{"compound": "Sn2SiGe3", "space_group": "P3m1", "method": "PET-MAD-S 1.6 (machine-learned potential)", "remark": "without LO-TO splitting", "highest phonon wavenumber at q = 0 (without LO–TO splitting) [cm⁻¹]": 367}
{"compound": "AuAgIn", "space_group": "R3m", "method": "MACE-MPA-0 (machine-learned potential)", "remark": "without LO-TO splitting", "highest phonon wavenumber at q = 0 (without LO–TO splitting) [cm⁻¹]": 136}
{"compound": "Ni2P2S3Te3", "space_group": "Cm", "method": "DFT (LDA)", "remark": "without LO-TO splitting", "highest phonon wavenumber at q = 0 (without LO–TO splitting) [cm⁻¹]": 514}
{"compound": "Ta2WN3", "space_group": "P-62m", "method": "PET-MAD-S 1.6 (machine-learned potential)", "remark": "without LO-TO splitting", "highest phonon wavenumber at q = 0 (without LO–TO splitting) [cm⁻¹]": 758}
{"compound": "FeCoNiAl", "space_group": "P4mm", "method": "EAM (force field)", "remark": "without LO-TO splitting", "highest phonon wavenumber at q = 0 (without LO–TO splitting) [cm⁻¹]": 311}
{"compound": "ordered Hf0.5Zr0.5N", "space_group": "Pmmn", "method": "DFT (PBEsol)", "remark": "without LO-TO splitting", "highest phonon wavenumber at q = 0 (without LO–TO splitting) [cm⁻¹]": 654}
{"compound": "ordered Mg0.6Zn0.4O", "space_group": "C2/m", "method": "SevenNet-l3i5 (machine-learned potential)", "remark": "without LO-TO splitting", "highest phonon wavenumber at q = 0 (without LO–TO splitting) [cm⁻¹]": 521}
{"compound": "CaMgO4", "space_group": "P2_1/c", "method": "MACE-MPA-0+D3(BJ) (machine-learned potential)", "remark": "without LO-TO splitting", "highest phonon wavenumber at q = 0 (without LO–TO splitting) [cm⁻¹]": 813}
{"compound": "ordered InTe0.5Se0.5", "space_group": "P3m1", "method": "SevenNet-0+D3(BJ) (machine-learned potential)", "remark": "without LO-TO splitting", "highest phonon wavenumber at q = 0 (without LO–TO splitting) [cm⁻¹]": 219}
{"compound": "RhCo", "space_group": "P-6m2", "method": "DFT (PBE)", "remark": "without LO-TO splitting", "highest phonon wavenumber at q = 0 (without LO–TO splitting) [cm⁻¹]": 259}
{"compound": "GdRuPdSi2", "space_group": "I-4m2", "method": "DFT (PBE)", "remark": "without LO-TO splitting", "highest phonon wavenumber at q = 0 (without LO–TO splitting) [cm⁻¹]": 418}
{"compound": "NbSiC2", "space_group": "P6_3mc", "method": "PET-OMAD-S (machine-learned potential)", "remark": "without LO-TO splitting", "highest phonon wavenumber at q = 0 (without LO–TO splitting) [cm⁻¹]": 726}
{"compound": "ordered W0.5Mo0.5GeSi", "space_group": "Amm2", "method": "PET-OMAD-S (machine-learned potential)", "remark": "without LO-TO splitting", "highest phonon wavenumber at q = 0 (without LO–TO splitting) [cm⁻¹]": 362}
{"compound": "Cs2GeCS", "space_group": "P-6m2", "method": "DFT (PBEsol)", "remark": "without LO-TO splitting", "highest phonon wavenumber at q = 0 (without LO–TO splitting) [cm⁻¹]": 469}
{"compound": "ordered ZrSi0.5Ge0.5", "space_group": "Pmn2_1", "method": "PET-MAD-S 1.6 (machine-learned potential)", "remark": "without LO-TO splitting", "highest phonon wavenumber at q = 0 (without LO–TO splitting) [cm⁻¹]": 329}
{"compound": "In3GaSe4", "space_group": "Pm", "method": "SevenNet-0+D3(BJ) (machine-learned potential)", "remark": "without LO-TO splitting", "highest phonon wavenumber at q = 0 (without LO–TO splitting) [cm⁻¹]": 251}
{"compound": "ordered Hf0.5Ti0.5Si2", "space_group": "Amm2", "method": "PET-MAD-S 1.6 (machine-learned potential)", "remark": "without LO-TO splitting", "highest phonon wavenumber at q = 0 (without LO–TO splitting) [cm⁻¹]": 459}
{"compound": "ScInO3", "space_group": "R3c", "method": "DFT (LDA)", "remark": "without LO-TO splitting", "highest phonon wavenumber at q = 0 (without LO–TO splitting) [cm⁻¹]": 643}
{"compound": "W2MoSi6", "space_group": "Fmmm", "method": "DFT (PBE)", "remark": "without LO-TO splitting", "highest phonon wavenumber at q = 0 (without LO–TO splitting) [cm⁻¹]": 432}
{"compound": "Co3Au", "space_group": "Pm-3m", "method": "MACE-MPA-0 (machine-learned potential)", "remark": "without LO-TO splitting", "highest phonon wavenumber at q = 0 (without LO–TO splitting) [cm⁻¹]": 200}
{"compound": "Pb3S2Se", "space_group": "Immm", "method": "PET-MAD-S 1.6 (machine-learned potential)", "remark": "without LO-TO splitting", "highest phonon wavenumber at q = 0 (without LO–TO splitting) [cm⁻¹]": 200}
{"compound": "Bi3SbS3Te3", "space_group": "Pm", "method": "PET-MAD-S 1.6+D3(BJ) (machine-learned potential)", "remark": "without LO-TO splitting", "highest phonon wavenumber at q = 0 (without LO–TO splitting) [cm⁻¹]": 233}
{"compound": "ZnSnCTe", "space_group": "R3m", "method": "MACE-MPA-0 (machine-learned potential)", "remark": "without LO-TO splitting", "highest phonon wavenumber at q = 0 (without LO–TO splitting) [cm⁻¹]": 444}
{"compound": "ZnSiO3", "space_group": "C2/m", "method": "rigid-ion Morse (force field)", "remark": "doubtful: it relaxed to a cell whose proportions differ from the given one's by over 8%; without LO-TO splitting", "highest phonon wavenumber at q = 0 (without LO–TO splitting) [cm⁻¹]": 966}
{"compound": "CoCuSi2", "space_group": "Pmn2_1", "method": "DFT (PBE)", "remark": "without LO-TO splitting", "highest phonon wavenumber at q = 0 (without LO–TO splitting) [cm⁻¹]": 382}
{"compound": "In4NPAs2", "space_group": "Cm", "method": "PET-OMat-S (machine-learned potential)", "remark": "without LO-TO splitting", "highest phonon wavenumber at q = 0 (without LO–TO splitting) [cm⁻¹]": 463}
{"compound": "ordered Mg0.4Cd0.2Zn0.4S", "space_group": "R3m", "method": "DFT (PBEsol)", "remark": "without LO-TO splitting", "highest phonon wavenumber at q = 0 (without LO–TO splitting) [cm⁻¹]": 384}
{"compound": "InGaAlP3", "space_group": "Imm2", "method": "PET-OMat-S (machine-learned potential)", "remark": "without LO-TO splitting", "highest phonon wavenumber at q = 0 (without LO–TO splitting) [cm⁻¹]": 419}
{"compound": "Mn2FeCo", "space_group": "Immm", "method": "MEAM (force field)", "remark": "without LO-TO splitting", "highest phonon wavenumber at q = 0 (without LO–TO splitting) [cm⁻¹]": 286}
{"compound": "ordered Cd0.4Zn0.6S0.8Se0.2", "space_group": "R3m", "method": "Stillinger-Weber (force field)", "remark": "without LO-TO splitting", "highest phonon wavenumber at q = 0 (without LO–TO splitting) [cm⁻¹]": 449}
{"compound": "ordered ZnSe0.2Te0.8", "space_group": "R3m", "method": "DFT (PBEsol)", "remark": "without LO-TO splitting", "highest phonon wavenumber at q = 0 (without LO–TO splitting) [cm⁻¹]": 221}
{"compound": "ordered W0.5Mo0.5SSe", "space_group": "Pm", "method": "PET-OMat-S+D3(BJ) (machine-learned potential)", "remark": "without LO-TO splitting", "highest phonon wavenumber at q = 0 (without LO–TO splitting) [cm⁻¹]": 428}